First-principles data

We ran B3LYP-D4/C-PCM on the second transition state of In-As bond rupture in the wet etching of InAs by aqueous OH⁻ (cluster model In(OH)2(H2O)-AsH2) (2 further explicit waters, etchant at 1 mol/L, hydrolysis; at this point: H transfer) and found that its d(In–As) for the bond to the leaving group is 4.314 Å and its imaginary frequency magnitude is 1248 1/cm. When the gas-phase dissociative electron attachment e⁻ + As(NEt2)2(OH) → As(NEt2)2⁻ + OH is calculated with B2GP-PLYP-D3(BJ)//ωB97X-D3(BJ) (remark: not checked against measurements), the thermochemical onset at 0 K is 2.79 eV. When the reaction Si-H + HCl → Si-Cl + H2 of one molecule with one Si-H bond in amorphous H12Si108 (a-Si:H, 10 at.% H) (one bond chosen as typical (1.49 Å), attacked Si coordinated by 2 H and 2 Si, leaving H by 1 Si) is calculated with PBE0-D3(BJ) on r2SCAN+rVV10 geometries (remark: barely checked against measurements; a learned potential made the glass; probably about 0.2 eV too low, to judge by coupled cluster on molecules), the reaction barrier measured from the molecule's most stable state beside the bond is 0.11 eV. When an O atom (bonded to 1 Ga and 3 Zn; 2.47 Å from the defect) at an O vacancy holding one H (charge -1; as H on metal; the missing O was bonded to 1 Ga and 2 Zn; nearest metals Zn at 1.6 Å, Ga at 1.6 Å, Zn at 2.6 Å, Zn at 2.7 Å and Zn at 3.4 Å) in amorphous In-Ga-Zn-O (In:Ga:Zn = 2:1:1) is calculated with r2SCAN (remark: such values missed their lab check; a learned potential made the glass; it may ionize in a larger cell; metals trap two of the electrons, and in HSE06 such forms are almost never as stable as charge +1), the ¹⁷O quadrupolar coupling constant C_Q is 4.04 MHz and the EFG asymmetry parameter η is 0.76. When Be on Si's site in 3C-SiC (space group F-43m) (3C polytype, charge -1, spin 1/2, about C3v symmetry, nucleus: C with 3 Si at 1.86 Å, with the most spin) is calculated with HSE06, the smallest-magnitude principal component of the carbon-13 HFC tensor is 23.1 MHz, the intermediate-magnitude principal value of the ¹³C hyperfine tensor is 23.1 MHz, the ¹³C hyperfine principal value A_zz (largest in magnitude) is 183 MHz and the core spin-polarisation contribution to the ¹³C Fermi contact term is -60.8 MHz. We ran r2SCAN on an In atom (bonded to 6 O at 2.06 to 2.33 Å) (the higher in coupling of 2 such) in amorphous In-Zn oxide (In:Zn = 2:1) (defect-free, quenched sample 6) (remark: such values missed their lab check, which had only other elements; a learned potential made the glass; the sign means little, as η is near 1) and found that its ¹¹⁵In nuclear quadrupole coupling constant (C_Q) is -169 MHz and its EFG asymmetry parameter η is 0.96. We ran ωB97M-V/C-PCM//B3LYP-D4 on H3O⁺-promoted acid hydrolysis of the Si-F bond of the halogen-etched Si model cluster Si(SiH3)3-F in water (direct reaction in 1 M etchant without forming an adduct, 6 extra explicit solvent waters) (remark: this method missed its lab check; the change with temperature is unreliable; probably too high, as the hydronium must stay beside the bond) and found that its common logarithm of the transition-state theory (TST) rate per bond per second in 1 molar etchant at 80 °C is 0.2 and its common logarithm of the transition-state theory (TST) rate per bond per second in 1 molar etchant at 160 °C is 0.9. When the reaction O-SiMe2(OMe)* + O3 → O-SiMe(OMe)(OOOMe)* (oxidant's insertion; following O-H* + SiMe2(OMe)2 → O-SiMe2(OMe)* + MeOH; the grafted Si is bonded to one O of the surface) on α-cristobalite SiO2(101) with 4.9 single silanols per nm² (1.63 nm² cell) is calculated with ωB97M-V//r2SCAN+rVV10 (remark: not checked against measurements; a lower path may exist; one determinant describes ozone poorly), the activation barrier relative to the adsorbed state is 1.39 eV, the transition-state energy relative to the separated reactants is 1.12 eV, the reverse reaction barrier is 4.40 eV and the energetic span δE, max(E_j − E_i) with state j after state i is 1.39 eV. We ran PBEsol on a silicon adatom on niobium (100) (remark: not checked against measurements) and found that its E_ads (vs. isolated atom, negative = bound) is -6.992 eV. We ran r2SCAN on r2SCAN+rVV10 geometries on a Si atom (in Br3Si; bonded to 3 Br, and to O of the surface) of reacted SiBr4 (split into Br3Si (on Hf and O) and Br (on Hf)) on pristine monoclinic HfO2(-111) (at a coverage of 0.76/nm²) (remark: other products may be lower) and found that its ground-state Bader charge of Si is 2.78 e, its Bader charge on core-ionised Si, counting the hole's positive charge is 1.93 e and its core-hole-induced increase in the adsorbate's Bader electron count (overestimates CT) is 0.29. When Mg on Ga's site next to S on O's site in β-Ga2O3 (space group C2/m) (charge +3, on the O site with 3 Ga at 1.84 to 1.94 Å and the Ga site with 6 O at 1.94 to 2.07 Å, atom: S with 2 O at 1.60 to 1.61 Å, 1 Ga at 2.37 Å and 1 Mg at 2.50 Å, part of the defect) is calculated with r2SCAN ΔSCF (remark: such values missed their lab check, which had only other elements), the S 2p core-level binding energy shift relative to substitutional S on the O site in charge state 0 is 5.66 eV, the initial-state S 2p binding-energy shift with respect to the S_O defect with charge 0 is 5.25 eV and the final-state contribution to the S 2p core-level shift relative to S on the O site in charge state 0 is 0.41 eV. We ran ωB97M-V//r2SCAN+rVV10 on the reaction Al* + DME(g) → Al(DME)* (DME = 1,2-dimethoxyethane) at a top Al atom (originally bonded to 5 F) on five-coordinate site of α-AlF3(01-12) (1.92 nm² supercell) (remark: not checked against measurements) and found that its reaction energy for uptake of the ligand is -2.75 eV.